Calculated properties

According to LDA, Al,Cl-codoped polar orthorhombic Hf0.5Zr0.5O2 (Pca2₁) with Al on 6.25% of cation sites and Cl on 3.12% of anion sites (cell and ions relaxed to zero stress, single Hf15Zr15Al2O62Cl2 SQS cell) (remark: not checked against measurements) has a lattice parameter a of 5.241 Å, a b-axis lattice constant of 5.000 Å and a c lattice parameter of 5.028 Å.

According to LDA, polar orthorhombic (Pca21) HfO2 with La on 12.5% of the cation sites and compensating vacancies on 3.12% of the O sites ((001) film, εxx = εyy = +2%, single SQS cell (Hf28La4O62)) (remark: not checked against measurements; the polar phase is strongly distorted) has a lattice parameter a of 5.315 Å, a b-axis lattice constant of 5.150 Å and a c lattice parameter of 5.031 Å.

At the r²SCAN level, (Zn, Si) co-doped layered hexagonal Al0.75Sc0.25N with 4.17% Zn and 4.17% Si on the cation sites, layers held flat (cell and ions relaxed to zero stress, single Al32Sc12Si2Zn2N48 SQS cell) (remark: not checked against measurements) shows a lattice parameter a of 3.395 Å and a c lattice parameter of 4.266 Å.

According to r²SCAN, co-substituted layered hexagonal AlN (no buckling allowed) with Zn at a cation fraction of 4.17% and O at an anion fraction of 4.17% (cell and ions relaxed to zero stress, single Al46Zn2N46O2 SQS cell) (remark: not checked against measurements) has a lattice parameter a of 3.297 Å and a c lattice parameter of 4.160 Å.

At the LDA level, B1-phase GaN with Li occupying 4.17% and Nb occupying 4.17% of cation sites (cell and ions relaxed to zero stress, single Ga44Li2Nb2N48 SQS cell) (remark: not checked against measurements) shows a lattice parameter a of 4.198 Å.

At the r²SCAN level, sphalerite-structure ZnO:(Li,Y) with 8.33 at.% Li and 8.33 at.% Y relative to all cations (cell and ions relaxed to zero stress, single Zn40Li4Y4O48 SQS cell) (remark: not checked against measurements) shows a lattice parameter a of 4.592 Å.

At the LDA level, MgO:Be (rock salt, 4 Be_Mg in 16 f.u.) (one quasi-random cell, (001) film clamped to the lattice of TiN, space group P1, pseudocubic axes a ≤ b) (remark: not checked against measurements; the film keeps a shear from its dopants' order) shows a lattice parameter a of 4.164 Å, a b-axis length of 4.166 Å and a unit cell parameter c of 4.109 Å.

At the r2SCAN+rVV10 level, layered hexagonal ZnO doped with 16.7 cat% Ca, held flat (cell and ions relaxed to zero stress, single Zn40Ca8O48 SQS cell) (remark: not checked against measurements) shows a lattice parameter a of 3.491 Å and a c lattice parameter of 4.522 Å.

According to r2SCAN+rVV10, non-centrosymmetric orthorhombic Pca21 ZrO2 co-substituted with N on 1.56% of the anion positions and Cl on 1.56% of the anion positions (no external stress, supercell composition Zr32O62NCl) (remark: not checked against measurements) has a lattice parameter a of 5.288 Å, a b-axis lattice constant of 5.080 Å and a c lattice parameter of 5.100 Å.

According to PBEsol, B1-phase Al0.67Sc0.33N with Ca occupying 8.33% and Ti occupying 8.33% of cation sites (cell and ions relaxed to zero stress, single Al24Sc16Ti4Ca4N48 SQS cell) (remark: not checked against measurements) has a lattice parameter a of 4.298 Å.

Measurements on LiF (Fm-3m) find a = 4.02 Å (sodium chloride structure, 298 K). At the r²SCAN level, LiF (Fm-3m) shows a lattice parameter a of 3.989 Å.

According to HSE06, polar orthorhombic (Pca21) Hf0.5Zr0.5O2 with La on 3.12% of the cation sites and P on 3.12% of the cation sites (stress-free, one quasi-random Hf15Zr15LaPO64 cell) (remark: not checked against measurements) has a lattice parameter a of 5.282 Å, a b-axis lattice constant of 5.061 Å and a c lattice parameter of 5.110 Å.

At the r2SCAN+rVV10 level, polar orthorhombic (Pca21) ZrO2 with Nd on 6.25% of the cation sites and compensating vacancies on 1.56% of the O sites ((111) film, εxx = εyy = +2%, single SQS cell (Zr30Nd2O63)) (remark: not checked against measurements) shows a lattice parameter a of 5.335 Å, a b-axis lattice constant of 5.126 Å and a c lattice parameter of 5.153 Å.

At the PBEsol level, B3 (zinc blende) Al0.67Sc0.33N substitutionally doped with 2.08 cation% Zn and 2.08 anion% O (cell and ions relaxed to zero stress, single Al31Sc16ZnN47O SQS cell) (remark: not checked against measurements) shows a lattice parameter a of 4.535 Å.

According to PBEsol, V,N-codoped polar orthorhombic ZrO2 (Pca2₁) with V on 6.25% of cation sites and N on 3.12% of anion sites (cell and ions relaxed to zero stress, single Zr30V2O62N2 SQS cell) (remark: not checked against measurements) has a lattice parameter a of 5.269 Å, a b-axis lattice constant of 5.033 Å and a c lattice parameter of 5.060 Å.

According to r2SCAN+rVV10, sphalerite-structure AlN:(Sr,Ge) with 4.17 at.% Sr and 4.17 at.% Ge relative to all cations (cell and ions relaxed to zero stress, single Al44Sr2Ge2N48 SQS cell) (remark: not checked against measurements) has a lattice parameter a of 4.415 Å.